Calculated properties

With r2SCAN, we obtain for Mg2Nb2O7 [P-1] a hole effective mass at 36° from the a* axis of 2.3 m₀, a hole effective mass at 42° from the b axis of 5.7 m₀ and a m<sub>h</sub> at 26° to the (001) plane normal of 9.9 m₀.

Calculations on C<sub>14</sub>H<sub>8</sub>N<sub>6</sub>O<sub>4</sub>Pb [P2<sub>1</sub>2<sub>1</sub>2, no. 18] with r2SCAN+rVV10 yield an electric field gradient V<sub>zz</sub> at Pb of 7.91 ×10²¹ V/m² and an EFG asymmetry (Pb) of 0.96.

Calculations on YAu<sub>2</sub>In<sub>4</sub> [P2<sub>1</sub>/m, no. 11] with r2SCAN yield an indium 5p occupation number per atom of 2.2 and a centroid of the occupied In 5p PDOS (E<sub>F</sub> = 0) of -3.55 eV.

Calculations on Sc3Ru2Sn [P4/mmm] with r2SCAN yield a product of resistivity and electron mean free path along the least favourable axis of 21.5 ×10⁻¹⁶ Ω m².